DFT results

r2SCAN with spin–orbit coupling predicts that Al<sub>2</sub>O<sub>8</sub>RaSi<sub>2</sub> [P-3] has a valence-band spin splitting of 0.00 meV, a coefficient α of the SOC-induced valence-band spin splitting of 0.00 eV Å, a spin splitting of the conduction band of 0.00 meV and a conduction band spin splitting parameter α<sub>c</sub> of 0.00 eV Å.
r2SCAN with spin–orbit coupling gives C<sub>18</sub>H<sub>18</sub>GeSn [P-1] a valence-band spin splitting of 0.00 meV, a coefficient α of the SOC-induced valence-band spin splitting of 0.00 eV Å, a spin splitting of the conduction band of 0.00 meV and a conduction band spin splitting parameter α<sub>c</sub> of 0.00 eV Å.
r2SCAN with spin–orbit coupling predicts that Rb3AgI2 [I4/mmm] has a valence-band spin splitting of 0.00 meV, a coefficient α of the SOC-induced valence-band spin splitting of 0.00 eV Å, a spin splitting of the conduction band of 0.00 meV and a conduction band spin splitting parameter α<sub>c</sub> of 0.00 eV Å.
r2SCAN with spin–orbit coupling predicts that LaTe<sub>6</sub>Y<sub>3</sub> [P2<sub>1</sub>/m] has a valence-band spin splitting of 0.00 meV, a coefficient α of the SOC-induced valence-band spin splitting of 0.00 eV Å, a spin splitting of the conduction band of 0.00 meV and a conduction band spin splitting parameter α<sub>c</sub> of 0.00 eV Å.